First-principles data

## GdSI (Pmmn, No. 59)
PET-OMat-S+D3(BJ) (machine-learned potential) results
V/N: 33.9 Å³/atom

## AlGaPSb (Pm)
vdW-DF2 results
V/N: 26.9 Å³/atom